Computed values

r2SCAN run on tetragonal AgCuSn2 (P4/mmm) finished: density = 8.446 g/cm³, mean distance to the nearest neighbour = 2.942 Å, lattice constant a = 3.134 Å, lattice constant c = 8.185 Å, mean distance from the Cu site to its 12 nearest neighbours = 2.963 Å
PBEsol run on hexagonal NaInSe2 (P-6m2) finished: density = 4.789 g/cm³, mean distance to the nearest neighbour = 2.851 Å, lattice constant a = 4.413 Å, lattice constant c = 6.080 Å, mean distance from the In site to its 6 nearest neighbours = 3.049 Å
r2SCAN run on rhombohedral In2Ga3N4Sb (R3m) finished: density = 6.185 g/cm³, mean distance to the nearest neighbour = 2.068 Å, lattice constant a = 3.323 Å, lattice constant c = 51.94 Å, mean distance from the N site to its 4 nearest neighbours = 2.058 Å
r2SCAN run on orthorhombic LaYNi8Ge2 (Immm) finished: density = 8.259 g/cm³, mean distance to the nearest neighbour = 2.490 Å, lattice constant a = 5.079 Å, lattice constant b = 7.987 Å, lattice constant c = 8.352 Å, mean distance from La to its 18 nearest neighbours = 3.080 Å
r2SCAN run on Nowotny–Juza lithium zinc arsenide, -2% uniaxial strain along [110] finished: density = 4.808 g/cm³, mean distance to the nearest neighbour = 2.534 Å, shortest distance from Li to its first shell of neighbours = 2.538 Å, longest distance from Li to its first shell of neighbours = 2.556 Å, mean transverse strain = 0.385 % [observed: unstrained LiZnAs (zincblende, F-43m): density = 4.58 g/cm³]
HSE06 run on orthorhombic PbZn2Te3 (Imm2) finished: density = 5.816 g/cm³, mean distance to the nearest neighbour = 2.736 Å, lattice constant a = 4.432 Å, lattice constant b = 14.13 Å, lattice constant c = 6.571 Å, mean distance from the Pb site to its 4 nearest neighbours = 3.150 Å
PBEsol run on monoclinic Cd6STe5 (C2/m) finished: density = 7.230 g/cm³, mean distance to the nearest neighbour = 2.880 Å, lattice constant a = 21.73 Å, lattice constant b = 4.133 Å, lattice constant c = 7.275 Å, β of the conventional cell = 109.1 °
r2SCAN run on monoclinic Al4CoNi (P2/m) finished: density = 4.895 g/cm³, mean distance to the nearest neighbour = 2.498 Å, mean distance from Co to its 12 nearest neighbours = 2.649 Å
PBEsol run on Ru4Ni2AlGa5 (I4mm) finished: density = 9.642 g/cm³, mean distance to the nearest neighbour = 2.541 Å, lattice constant a = 4.224 Å, lattice constant c = 17.32 Å, mean distance from Al to its 14 nearest neighbours = 2.712 Å, mean distance from Ga to its 14 nearest neighbours = 2.731 Å
r2SCAN run on cubic lead(II) metasilicate (PbSiO3) (Pm-3m), -1.5% biaxial strain in the (001) plane finished: density = 9.315 g/cm³, mean distance to the nearest neighbour = 1.991 Å, shortest distance from Si to its first shell of neighbours = 1.827 Å, longest distance from Si to its first shell of neighbours = 1.891 Å, strain normal to the (001) plane = 1.911 % [observed: unstrained PbSiO3 (monoclinic, P2/c): density = 6.49 g/cm³ (293 K)]
r2SCAN run on orthorhombic Ba2MgS3 (Immm) finished: density = 3.919 g/cm³, mean distance to the nearest neighbour = 2.877 Å, lattice constant a = 4.168 Å, lattice constant b = 6.241 Å, lattice constant c = 12.88 Å, mean distance from the Mg site to its 6 nearest neighbours = 2.864 Å
r2SCAN run on orthorhombic W5Cu (Cmmm) finished: density = 17.61 g/cm³, mean distance to the nearest neighbour = 2.696 Å, lattice constant a = 4.502 Å, lattice constant b = 9.147 Å, lattice constant c = 4.501 Å, mean distance from the Cu site to its 14 nearest neighbours = 2.899 Å
r2SCAN run on tetragonal TaTi2Mo5 (I4/mmm) finished: density = 9.883 g/cm³, mean distance to the nearest neighbour = 2.736 Å, lattice constant a = 4.471 Å, lattice constant c = 12.72 Å, mean distance from the Ti site to its 8 nearest neighbours = 2.752 Å
r2SCAN run on BeZn5O6 (P31m) finished: density = 5.532 g/cm³, mean distance to the nearest neighbour = 1.834 Å, lattice constant a = 5.434 Å, lattice constant c = 5.070 Å, mean distance from Be to its 4 nearest neighbours = 1.675 Å, mean distance from Zn to its 4 nearest neighbours = 1.971 Å
r2SCAN run on cubic Cu6Al2B (Fm-3m) finished: density = 6.943 g/cm³, mean distance to the nearest neighbour = 2.119 Å, lattice constant a = 7.529 Å, mean distance from the Cu site to its first shell of neighbours = 1.964 Å
r2SCAN run on monoclinic AlB3N3Sb (Cm) finished: density = 3.728 g/cm³, mean distance to the nearest neighbour = 1.673 Å, lattice constant a = 16.05 Å, lattice constant b = 2.676 Å, lattice constant c = 4.781 Å, β of the conventional cell = 104.5 °
r2SCAN run on rhombohedral NaInSeTe (R3m) finished: density = 4.085 g/cm³, mean distance to the nearest neighbour = 2.648 Å, lattice constant a = 4.548 Å, lattice constant c = 23.45 Å, mean distance from the Na site to its 3 nearest neighbours = 2.746 Å
r2SCAN run on YLu3Sb2Se2 (Cm) finished: density = 8.271 g/cm³, mean distance to the nearest neighbour = 2.911 Å, lattice constant a = 13.75 Å, lattice constant b = 4.171 Å, lattice constant c = 7.219 Å, β of the conventional cell = 100.0 °
r2SCAN run on half-Heusler ZrIrAs finished: density = 10.35 g/cm³, mean distance to the nearest neighbour = 2.653 Å, lattice constant a = 6.126 Å, mean distance from the Zr site to its 4 nearest neighbours = 2.653 Å
r2SCAN run on Mg2Cd2Se3S (P1) (remark: doubtful: two programs disagree under PBEsol) finished: density = 4.434 g/cm³, lattice constant a = 4.016 Å, lattice constant c = 7.556 Å, mean distance from Se to its 4 nearest neighbours = 2.638 Å
HSE06 run on tetragonal Cd2PbZnSe4 (I-42m) finished: density = 5.677 g/cm³, mean distance to the nearest neighbour = 2.588 Å, lattice constant a = 6.304 Å, lattice constant c = 11.97 Å, mean distance from Cd to its 4 nearest neighbours = 2.677 Å
r2SCAN run on Ca4O3S (I-42m), at 12 GPa finished: density = 3.213 g/cm³, mean distance to the nearest neighbour = 2.245 Å, mean distance from the Ca site to its 3 nearest neighbours = 2.203 Å
r2SCAN run on chalcopyrite Ga0.5Al0.5N finished: density = 4.747 g/cm³, mean distance to the nearest neighbour = 1.904 Å, lattice constant a = 4.434 Å, lattice constant c = 8.877 Å, shortest distance from Ga to another atom = 1.956 Å
HSE06 run on Mg5CdS2Se2Te2 (P1) finished: density = 3.559 g/cm³, mean distance to the nearest neighbour = 2.541 Å, lattice constant a = 7.395 Å, lattice constant b = 7.396 Å, lattice constant c = 7.408 Å, mean distance from the Cd site to its 4 nearest neighbours = 2.665 Å